DFT results

CrB-type CuZr, +3% uniaxial strain along [001]
functional: vdW-DF-cx
near-Fermi-level density of states (DOS, window half-width ≈ 0.2 eV): 0.998 states/eV per atom
average electron speed at the Fermi level: 2.288 10⁵ m/s

Ti6Co3Al7 (Pmm2), at 10 GPa
functional: r2SCAN
magnetic moment per atom: 0.23 μ_B/atom

Nb2W2SSe7 (P3m1), at 2 GPa
functional: PBE+D3(BJ)
cell length a: 3.305 Å
lattice constant c: 24.69 Å
density: 8.093 g/cm3
mean NN distance: 2.534 Å
shortest Se–neighbor distance in the first coordination shell: 2.534 Å
distance from selenium to the furthest atom in its first coordination sphere: 2.570 Å

V2TaNbO8 (C222), -1.5% biaxial strain in the (001) plane
functional: SevenNet-0 (machine-learned potential)
cell volume per atom: 12.7 Å³/atom

zincblende SiGe
functional: GFN1-xTB (tight binding)
ΔE (vs. I-4m2 phase): -422.7 meV atom⁻¹

Ga2SeS, sheet, -1% uniaxial strain along a shortest lattice vector
functional: HSE06
computed band-gap energy: 3.04 eV

PtPdCo2Si4 (Pm), -1% uniaxial strain along [010]
functional: MACE-MPA-0 (machine-learned potential)
cell volume per atom: 13.3 Å³/atom

Co3Pb2S2 (R-3m)
functional: SevenNet-l3i5 (machine-learned potential)
elastic stiffness coefficient c44: 31.07 GPa
Voigt-Reuss-Hill Poisson ratio ν_VRH: 0.340
polycrystalline longitudinal sound velocity: 3.620 km/s
v_t (polycrystal): 1.783 km/s
Debye temperature (elastic): 230.9 K

B2NP (P-6m2)
functional: rev-vdW-DF2
E_f: 0.13 eV per atom

TaWSe2Te2 (P3m1), +3% biaxial strain in the (0001) plane
functional: rev-vdW-DF2
computed band-gap energy: 0.00 eV

Al2NP (P-6m2)
functional: rev-vdW-DF2
electron effective mass: 0.16 m₀

ZrVS4 (P-6m2), on the lattice of ZrMoS4
functional: LDA
remark: doubtful
magnetic moment per atom: 0.08 μ_B/atom